Simulation summary

amorphous phase of In-Ga-Zn-O with 3:1:1 cation stoichiometry, O atom (neighbours Zn at 1.91 Å (which has 4 O), Zn at 2.04 Å (5 O), In at 2.11 Å (5 O), In at 2.24 Å (6 O)), melt-quench model no. 8, without defects, 1 eV smearing, energy calibration from the experimental ZnO peak position
functional: r2SCAN with half a core hole
remark: such values missed their lab check; a learned potential made the glass
onset of the O K-edge absorption (where the cross-section reaches 0.25 Mb): 531.93 eV
centroid of the O K-edge absorption (over 528 to 548 eV): 538.82 eV
peak energy of the O K-edge absorption (1st of 4 peaks): 533.9 eV
peak energy of the O K-edge absorption (2nd of 4 peaks): 535.8 eV
peak energy of the O K-edge absorption (3rd of 4 peaks): 540.8 eV
peak energy of the O K-edge absorption (4th of 4 peaks): 545.1 eV

In/Mo co-substituted rutile TiO2 (2 In and 1 Mo per 16 f.u., each replacing one Ti), lowest-energy configuration in the search, zero-stress geometry, symmetry P1, a ≤ b along the parent rutile axes
functional: DFT-PBEsol
remark: the same calculation in r2SCAN+rVV10 missed its lab check; the rutile cell can't hold a distortion that may lower it; undoped rutile TiO2 comes out much too soft
soft-mode frequency along a: 81 cm-1
soft-mode frequency along b: 125 cm-1
soft-mode frequency along c: 64 cm-1
soft-mode share of the ionic permittivity along a: 0.14
soft-mode share of the ionic permittivity along b: 0.18
soft-mode share of the ionic permittivity along c: 0.18

ZnO, substitutional N on the O site, charge state +1, 2 unpaired electrons, free-carrier scattering neglected, defect concentration 1 × 10²⁰ cm⁻³
functional: HSE06 (partly with r2SCAN force constants) + T-matrix and Boltzmann transport
remark: the same calculation in r2SCAN missed its lab check on dopants that give free carriers; leaves out scattering by the defect's spin or reorientation; from a small supercell, whose images affect the defect strongly; the longest shear waves are probably too slow
mean phonon-defect scattering rate from the mass change alone (0.5 THz): 9.8e-06 ns⁻¹
mean phonon-defect scattering rate from the mass change alone (1 THz): 0.00014 ns⁻¹

gas-phase adduct of Rh(CH2CHCH2)(CO)2 with PH3 preceding oxidative addition to form RhH(CH2CHCH2)(PH2)(CO)2, multiplicity = 1
functional: ωB97X-D3(BJ)
entropy at 298 K and 1 bar relative to the separated reactants: -150.2 J/(mol K)
total Hirshfeld charge on the first reactant's atoms: -0.09 e

solid Fe(C11H5F6N3)(hfac)2 (C11H5F6N3 has SMILES FC(F)(F)c1cc(C(F)(F)F)nc(-c2ccccn2)n1), crystalline molecular solid, P21/c symmetry, primitive-cell Z = 4
functional: PBE0-D4//rev-vdW-DF2
remark: the same calculation in rev-vdW-DF2 missed its lab check on differences between like compounds
static sublimation energy (no vibrations): 151.0 kJ/mol
sublimation enthalpy at 298 K (estimated as the static energy minus 2RT): 146.0 kJ/mol
D4 dispersion part of the static sublimation energy: 156.1 kJ/mol

amorphous Ga-Zn oxide (Ga:Zn = 1:1), O atom (bonded to 3 Ga; 2.96 Å from the defect) at an O vacancy with one H 3.9 Å away (charge -1; as H on metal; the missing O was bonded to 3 Ga; the metals nearest to the vacant site are Ga at 1.3 Å, Ga at 1.5 Å, Zn at 1.8 Å, Zn at 3.2 Å and Zn at 3.3 Å)
functional: HSE06 on r2SCAN geometries
remark: such values missed their lab check; a learned potential made the glass; metals trap two of the electrons
quadrupole coupling C_Q of ¹⁷O: 5.35 MHz

amorphous phase of In-Ga-Zn-O with 2:1:2 cation stoichiometry, O atom (neighbours Ga at 1.80 Å (which has 4 O), Ga at 1.89 Å (3 O), Zn at 1.95 Å (5 O); 3.0 Å from the defect) at an O vacancy with one H 3.2 Å away (charge -1; as H on metal; the missing O was bonded to 1 In, 1 Ga and 2 Zn; the metals nearest to the vacant site are Ga at 1.5 Å, In at 1.9 Å, Zn at 2.2 Å, In at 3.0 Å and In at 3.6 Å)
functional: LAK on r2SCAN geometries
remark: such values missed their lab check; a learned potential made the glass; metals trap two of the electrons, and in HSE06 such forms are almost never as stable as charge +1
quadrupole coupling C_Q of ¹⁷O: 4.65 MHz
field-gradient asymmetry η: 0.42

reaction Ru(chd)(CO)3* → Ru(chd)(CO)2* + CO* on Al-terminated RuAl(100) precovered with 14.9 Al per nm², 1.61 nm² cell, chd: 1,3-cyclohexadiene
functional: harmonic transition-state theory on optB88-vdW//rev-vdW-DF2
remark: the same calculation in rev-vdW-DF2 missed its lab check on clean surfaces' barriers; the saddle has no imaginary mode on a rigid slab; the layer is metastable; may be too fast, as any rise to the separated fragments isn't counted
log10 of the reaction probability per collision from the gas (300 °C): 0.0

reactant adduct in the vapor-phase ligand-exchange step ScCl3 + SiF4 → ScCl2F + SiClF3, multiplicity = 1
functional: PBE0-D3(BJ)//ωB97X-D3(BJ)
remark: not checked against measurements
enthalpy at 298 K relative to the separated reactants: -47.0 kJ/mol

the aqueous equilibrium [Cr(C2H6O7P2)(H2O)4]⁺ ⇌ [Cr(C2H5O7P2)(H2O)4] + H⁺, ligand, in any protonation state: 1-hydroxyethane-1,1-diphosphonate
functional: PBE0-D3(BJ)/SMD//B3LYP-D4 with no outer waters and a literature proton hydration energy
remark: the same calculation in ωB97M-V/SMD missed its lab check; the method's mean absolute error on like measurements is 4.1 log units
pKa at 25 °C: 1.9

aniline adsorbed on GaN(10-10), with one NH2 on each top Ga and one H on each top N, coverage 1.01 × 10¹⁴ cm⁻², molecular state
functional: RPBE-D3//r2SCAN+rVV10
remark: not checked against measurements
adsorption energy (negative if bound): -0.69 eV

MoSi2 (I4/mmm, no. 139), substitutional Si on the Mo sublattice paired with a single Mo vacancy
functional: RPBE + transition-state theory with r2SCAN vibrations
remark: the same calculation in r2SCAN missed its lab check on diffusion in compounds; a lower path may exist
log10 of the defect's own diffusion coefficient in cm²/s at 300 °C (in the basal plane): -35.3

cubic diamond (C), Al–S defect pair (Al_C–S_C), lowest-energy configuration for each charge state
functional: DFT-HSE06
lowest principal value of the elastic dipole (positive if it expands the crystal) (charge +1, Fermi level at the valence band top): 34.2 eV
middle principal value of the elastic dipole (positive if it expands the crystal) (charge +1, Fermi level at the valence band top): 55.5 eV
highest principal value of the elastic dipole (positive if it expands the crystal) (charge +1, Fermi level at the valence band top): 55.5 eV

amorphous phase of In-Ga-Zn-O with 1:1:2 cation stoichiometry, Zn atom (bonded to 3 O; to 4 O without the defect; 2.00 Å from the defect) at an O vacancy (charge 0; the missing O was bonded to 2 Ga and 1 Zn; nearest metals Ga at 1.5 Å, Ga at 1.7 Å, Zn at 2.0 Å, Zn at 3.5 Å and Ga at 3.6 Å)
functional: LAK on r2SCAN geometries
remark: such values missed their lab check; a learned potential made the glass
quadrupole coupling C_Q of ⁶⁷Zn: 26.5 MHz

h-BN (P63/mmc, no. 194), C–Si defect pair (C_B–Si_B), at the measured lattice, charge +1, spin 1/2, about C1 symmetry, nucleus: Si with 3 N at 1.68 to 1.74 Å, part of the defect and with the most spin
functional: PBEsol on HSE06 geometries
net spin on the atom (in its Voronoi cell): 0.528 electrons

F grain-boundary diffusion in fcc Ir along the Σ5 (310)[001] symmetric tilt boundary
functional: DFT-r2SCAN
remark: this method missed its lab check
energy of the substitutional F above the most stable state of F there: 0.00 eV
energy of the pair of substitutional F and a vacancy on Ir sites above the most stable state of F there: 0.94 eV
energy of the interstitial F above the most stable state of F there: 0.10 eV

the aqueous cleavage of the Si-O bond of Si(OSiH3)3-OH (a cluster model of SiO2) by water (helped by H2SO4), 3 further explicit waters, etchant at 1 mol/L, its parts already together, associative path
functional: ωB97M-V/C-PCM//B3LYP-D4
remark: this method missed its lab check
Gibbs energy barrier at 25 °C (largest rise from the reactants or any minimum reached first): 69.4 kJ/mol
log10 of the Eyring rate per bond in s⁻¹ (25 °C, 1 mol/L of preassociated etchant): 0.6

transition state in the aqueous oxidation of the Si-H bond of SiH3-H by H2SO5, 3 further explicit waters, etchant at 1 mol/L, its parts already together, one-step oxidation; at this point: Si-O forms, H-O forms, Si-H breaks, O-O breaks and 2 H transfers
functional: B3LYP-D4/C-PCM
Si-H distance (bond to the leaving group): 1.596 Å
magnitude of the imaginary frequency: 789 cm-1
Si-O distance (forming bond): 2.894 Å
angle between the forming bond and the bond to the leaving group: 9 degrees

antipolar o-Hf0.5Zr0.5O2 (Pbca) with 3.12% Sr cation substitution compensated by 1.56% vacancies on the O sublattice, film constrained in plane to the (111) net of the polar phase, biaxially strained by +2%, own lowest-energy orientation, alloy modeled by one Zr16Hf15SrO63 SQS
functional: r2SCAN+rVV10
effective coordination number of O: 3.3
mean bond length of O: 2.150 Å

bimolecular gas-phase exchange Sc(C2H5)Cl2 + Zn(C2H5)2 → Sc(C2H5)2Cl + Zn(C2H5)Cl
functional: ωB97M-V//ωB97X-D3(BJ)
remark: not checked against measurements
reaction enthalpy at 298 K: 60.7 kJ/mol
Gibbs energy of reaction at 100 °C and 1 bar: 63.0 kJ/mol
Gibbs energy of reaction at 200 °C and 1 bar: 63.6 kJ/mol
Gibbs energy of reaction at 300 °C and 1 bar: 64.1 kJ/mol
Gibbs energy of reaction at 400 °C and 1 bar: 64.7 kJ/mol

reaction MoH2Cp2* → MoH2(Cp)* + (Cp)* on Mo(321) precovered with 6.6 CO per nm², 1.67 nm² surface supercell
functional: harmonic transition-state theory on r2SCAN+rVV10//rev-vdW-DF2
remark: the same calculation in rev-vdW-DF2 missed its lab check on clean surfaces' barriers; the barrier may be too high, as the path starts above the reactants' lowest state; may be too fast, as any rise to the separated fragments isn't counted
log10 of the reaction probability per collision from the gas (300 °C, if the layer doesn't block it): 0.0

GaAs, S–vacancy defect pair (S_As–Va_Ga), charge 0, spin 1, about Cs symmetry, nucleus: As with 4 Ga at 2.45 to 2.48 Å, 4.09 Å from the atom with the most spin, mean of 2 alike
functional: DD-PBE0 on HSE06 geometries
remark: the ground state is unsure; the isotropic part lacks core polarization
isotropic ⁷⁵As hyperfine coupling a: 6.07 MHz
axial ⁷⁵As hyperfine coupling b (A∥ = a + 2b): 8.94 MHz

β-Si3N4(0001) with 6.0 Si–H bonds and 6.0 NH groups per nm², one impact of a neutral 50 eV Ar atom, incidence along the surface normal, impact parameter 0.10 Å with respect to H at height 0.6 Å and 0.53 Å with respect to N at depth 0.2 Å, surface temperature 0 K, depth counted downward from the top host atom
functional: r2SCAN molecular dynamics
remark: one trajectory, not a mean
distance from the projectile to its nearest atom (at 24.1 fs): 1.75 Å
distance from the projectile to its nearest atom (at 31.8 fs): 2.01 Å
distance from the projectile to its nearest atom (at 97.2 fs): 2.48 Å
distance from the projectile to its nearest atom (at 151.9 fs): 2.35 Å
distance from the projectile to its nearest atom (at 185.1 fs): 2.45 Å
distance from the projectile to its nearest atom (at 232.1 fs): 3.24 Å

HfO2 (Pca21), F on O's site next to Si on Hf's site, charge +1, at a 3-fold site of O, C1 symmetry, local vibrational mode: the 2nd highest of 3, mainly a stretch of O-Si
functional: RPBE at r2SCAN's lattice
remark: its lab check passed, but had no case like this
harmonic wavenumber: 907 cm-1

corundum (Al2O3), substitutional Os on the Al site, charge +3, spin 1, about C1 symmetry, nucleus: O with 1 Os at 1.83 Å and 3 Al at 1.93 to 2.17 Å, 1.83 Å from the atom with the most spin
functional: DD-PBE0 on HSE06 geometries
remark: the sign means little, as η is near 1
quadrupole coupling eQVzz/h of ¹⁷O: -2.93 MHz

added carbon atom in amorphous W64B20N16, single amorphous cell, rate-limiting saddle of the minimum-barrier percolation path, nearby W at 1.95, 1.97, 2.04 and 2.48 Å, without ZPE correction
functional: RPBE on rescaled r2SCAN geometries
remark: not checked against measurements; for H in metallic glasses such barriers are mostly above the measured ones; a learned potential made the glass
activation energy of permeation (per atom, from diamond): 2.21 eV

reaction Ti(N(CH3)2)3(Cp)* → Ti(CH3NCH2)(N(CH3)2)2(Cp)* + H* on Si-terminated C54-TiSi2(111) precovered with 17.6 Ti per nm², 1.82 nm² surface supercell
functional: harmonic transition-state theory on r2SCAN+rVV10//rev-vdW-DF2
remark: the same calculation in rev-vdW-DF2 missed its lab check on clean surfaces' barriers; the program warned about an electronic state; an adsorbed state may be short-lived; may be too fast, as any rise to the separated fragments isn't counted
log10 of the forward rate constant in s⁻¹ (200 °C): 9.2
log10 of the forward rate constant in s⁻¹ (300 °C): 9.7
log10 of the forward rate constant in s⁻¹ (400 °C): 10.2

Ge(110) surface with its remaining dangling bonds terminated by H, reaction I* + H* → HI(g) (recombinative desorption) at two bonded surface atoms (Ge-I and Ge-H), surface cell area 1.36 nm²
functional: HSE06-D3(BJ)//r2SCAN+rVV10 with a ωB97M-V cluster correction
remark: not checked against measurements
reaction energy (to the separated products): 2.52 eV
reaction energy (to the adsorbed products, before desorption): 2.04 eV
desorption energy of the gaseous product: 0.48 eV

amorphous gallium zinc oxide with an atomic Ga:Zn ratio of 2:1, H atom (of a hydroxyl; nearest O at 0.973 and 2.16 Å; its O has Ga at 1.84 Å (which has 4 O), Zn at 2.00 Å (4 O)) at interstitial H (charge +1; as a hydroxyl; nearest metals Ga at 2.5 Å, Zn at 2.6 Å, Ga at 3.2 Å, Zn at 3.3 Å and Ga at 3.3 Å)
functional: LAK on r2SCAN geometries
remark: such values missed their lab check, which had only other elements; a learned potential made the glass; includes a lasting rearrangement of the glass
quadrupole coupling C_Q of ²H: 0.272 MHz
field-gradient asymmetry η: 0.07

defect complex of an oxygen vacancy and an added hydrogen atom near the a-Al2O3/a-InGa3Zn2O8 heterointerface, in the amorphous Al2O3, 2.0 Å away from interface 1
functional: DFT-r2SCAN
remark: one site in one model; the defect moves or rebonds away from this site; an unsure charge correction; a lower structure may be missing; the passivant doesn't stay bonded at the defect; includes a wider rearrangement of the stack; not checked against measurements
binding energy (positive if bound) relative to a free H atom (Fermi level at the VBM of amorphous InGa3Zn2O8): 4.74 eV
binding energy (positive if bound) relative to a free H atom (Fermi level at mid-gap of amorphous InGa3Zn2O8): 3.88 eV
binding energy (positive if bound) relative to a free H atom (Fermi level at the CBM of amorphous InGa3Zn2O8): 3.03 eV

reaction Al(C2H5)3Cl* + TiCpCl2* → Ti(C2H5)CpCl2* + Al(C2H5)2Cl* on Al-terminated Al3Ti(110)
functional: optB88-vdW//rev-vdW-DF2
remark: the same calculation in rev-vdW-DF2 missed its lab check; only an estimate, as no saddle converged
activation barrier from the separately adsorbed reactants: 1.57 eV

α-AlF3(01-12) plus one AlF3 unit, reaction Al(THF)* + THF(g) → Al(THF)2* at the added Al atom (originally bonded to 5 F), surface unit cell of 1.92 nm²
functional: r2SCAN+rVV10
remark: not checked against measurements; a state may be metastable
reaction energy of the ligand's uptake: -1.63 eV